Simulation summary

According to HISS, the (001) face of lacunar spinel V4GaSe8 [No. 216] (5.0 Å film) (remark: doubtful) has a net spin moment of 0.5 μB/atom. According to PBEsol, the (100) face of ScFeSi [No. 139] (3.8 Å film) has a net spin moment of 0.5 μB/atom. At the WC level, Sr2ZnReO6 [No. 87] shows a net spin moment of 0.1 μB/atom. According to HSE06, a slab cut parallel to the (001) plane of Ba2CuP2O8 (about 13 Å thick) (remark: not the ground state) has a net spin moment of 0.1 μB/atom. At the r2SCAN level, the (100) face of MnBiS2Br [No. 12] (6.2 Å film) (remark: not the ground state) shows a net spin moment of 1.0 μB/atom. At the HISS level, VNbO4 [No. 35] shows a net spin moment of 0.3 μB/atom. At the vdW-DF-cx+SOC level, a slab cut parallel to the (001) plane of Fe3Co4 (about 10 Å thick ({100} on the underlying cubic axes), with Pd for the outermost Co) shows a net spin moment of 1.8 μB/atom. According to r2SCAN, the (100) surface of KGdTe4 [P4/nbm] (13.5 Å film) has a net spin moment of 1.2 μB/atom. According to LDA, the (100) face of WCo2Pt [No. 119] (7.3 Å film) has a net spin moment of 0.4 μB/atom. At the PBEsol level, the (110) face of RhCo [No. 123] (9.2 Å film) shows a net spin moment of 1.1 μB/atom. At the PBEsol level, RuRh3Co2 [P3m1] shows a net spin moment of 0.5 μB/atom. At the r2SCAN+rVV10 level, the (010) face of In2CrTeO8 [No. 65] (6.9 Å film) shows a net spin moment of 0.2 μB/atom. According to PBEsol, the (100) face of Rb3Mn2Br7 [No. 139] (7.9 Å film) (remark: not the ground state) has a net spin moment of 0.8 μB/atom. According to PBEsol, PuAl4 [No. 74] (remark: not the ground state) has a net spin moment of 1.1 μB/atom. At the PBEsol level, the (100) surface of UCoAs2 [P4/nmm] (3.9 Å film) shows a net spin moment of 0.2 μB/atom. At the r2SCAN level, Nb3WCo2 [No. 123] shows a net spin moment of 0.6 μB/atom. At the HSE06 level, Y2MnGa3 [P63/mmc] shows a net spin moment of 0.6 μB/atom. At the vdW-DF-C09 level, the (001) face of Pt2Ni [No. 141] (22.8 Å film) shows a net spin moment of 0.4 μB/atom. At the HSE06 level, the (11-20) face of Ta2NbVN4 [No. 187] (5.8 Å film) (remark: doubtful) shows a net spin moment of 0.0 μB/atom. According to optPBE-vdW, CoNi2Cu2Al5 [P4mm] has a net spin moment of 0.0 μB/atom. According to r2SCAN, the (100) surface of Fe4Pt2Pd3 [C2/m] (12.0 Å film) has a net spin moment of 1.6 μB/atom. According to PBEsol+SOC, FeIrGa [No. 189] has a net spin moment of 1.0 μB/atom. According to r2SCAN+SOC, MgMnP [No. 129] has a net spin moment of 0.8 μB/atom. At the r2SCAN+rVV10 level, Ru2Co [P-6m2] shows a net spin moment of 0.5 μB/atom. According to PBEsol, a slab cut parallel to the (0001) plane of Ba2NiF6 (about 9 Å thick (on the ordered crystal's own axes), with Pb for the outermost Ba) has a net spin moment of 0.2 μB/atom. According to HSE06, GdPdSb [P63mc] has a net spin moment of 2.3 μB/atom. At the PBEsol level, the (10-11) face of Co2Pd3 [No. 166] (4.6 Å film) shows a net spin moment of 0.9 μB/atom. At the r2SCAN+rVV10 level, Ti3MnO8 [No. 8] shows a net spin moment of 0.2 μB/atom. According to LDA, the (010) surface of CoFe [Cmme] (7.9 Å film) has a net spin moment of 2.1 μB/atom. At the r2SCAN level, the (100) face of Ni2AuIn [No. 119] (3.8 Å film) shows a net spin moment of 0.3 μB/atom. According to PBEsol, the (110) face of LiNbFeSn [No. 216] (6.5 Å film) has a net spin moment of 0.3 μB/atom. According to LDA, Fe3Al [P63/mmc] has a net spin moment of 1.7 μB/atom. As measured, Fe3Al (Fm-3m) has a saturation moment per atom of 1.3 μB.